Calculated properties

Calculations on orthorhombic Ba3F10Hf in Cmcm with DFT-r2SCAN yield an energy of formation of -4.22 eV/atom.